DFT results

Zr monomer at a close-packed step on Cu(100) / transition-state theory on PBEsol with r2SCAN+rVV10's prefactor (remark: the same calculation in r2SCAN+rVV10 missed its lab check on barriers; the adatom is metastable, as it's lower once it enters or rearranges the surface) / single-path hop rate of a step-attached adatom along the step foot at 25 °C 2.4e+07 s⁻¹ / single-path hop rate of a step-attached adatom along the step foot at 100 °C 2.4e+08 s⁻¹ / single-path hop rate of a step-attached adatom along the step foot at 250 °C 3.5e+09 s⁻¹ / single-path hop rate of a step-attached adatom along the step foot at 400 °C 1.5e+10 s⁻¹
isolated Mn adatom at the A step of stepped Zn(0001) (square microfacet) / transition-state theory on r2SCAN+rVV10 (remark: this method missed its lab check on barriers; the adatom is metastable, as it's lower once it enters or rearranges the surface) / single-path hop rate of a step-attached adatom along the step foot at 25 °C 2.8e+10 s⁻¹ / single-path hop rate of a step-attached adatom along the step foot at 100 °C 7.1e+10 s⁻¹
isolated Hf adatom at the A step of stepped Os(0001) (square microfacet) / transition-state theory on r2SCAN+rVV10 (remark: this method missed its lab check on barriers) / single-path hop rate of a step-attached adatom along the step foot at 25 °C 0.041 s⁻¹ / single-path hop rate of a step-attached adatom along the step foot at 100 °C 24 s⁻¹ / single-path hop rate of a step-attached adatom along the step foot at 250 °C 35000 s⁻¹ / single-path hop rate of a step-attached adatom along the step foot at 400 °C 2e+06 s⁻¹
Ti monomer at a close-packed step on Ag(100) / transition-state theory on RPBE with r2SCAN+rVV10's prefactor (remark: the same calculation in r2SCAN+rVV10 missed its lab check on barriers; the adatom is metastable, as it's lower once it enters or rearranges the surface) / single-path hop rate of a step-attached adatom along the step foot at 25 °C 2e+07 s⁻¹ / single-path hop rate of a step-attached adatom along the step foot at 100 °C 2.2e+08 s⁻¹ / single-path hop rate of a step-attached adatom along the step foot at 250 °C 3.4e+09 s⁻¹ / single-path hop rate of a step-attached adatom along the step foot at 400 °C 1.6e+10 s⁻¹
a single Fe adatom at a close-packed step of V(110) / transition-state theory on r2SCAN+rVV10 with PBEsol's prefactor (remark: this method missed its lab check on barriers; the adatom is metastable, as it's lower once it enters or rearranges the surface; functionals disagree on its spin) / single-path hop rate of a step-attached adatom along the step foot at 25 °C 4e+07 s⁻¹ / single-path hop rate of a step-attached adatom along the step foot at 100 °C 4.2e+08 s⁻¹ / single-path hop rate of a step-attached adatom along the step foot at 250 °C 6e+09 s⁻¹ / single-path hop rate of a step-attached adatom along the step foot at 400 °C 2.6e+10 s⁻¹
a single W adatom at an A step (with a square microfacet) of Re(0001) / transition-state theory on RPBE with r2SCAN+rVV10's prefactor (remark: the same calculation in r2SCAN+rVV10 missed its lab check on barriers) / single-path hop rate of a step-attached adatom along the step foot at 25 °C 0.017 s⁻¹ / single-path hop rate of a step-attached adatom along the step foot at 100 °C 13 s⁻¹ / single-path hop rate of a step-attached adatom along the step foot at 250 °C 23000 s⁻¹ / single-path hop rate of a step-attached adatom along the step foot at 400 °C 1.4e+06 s⁻¹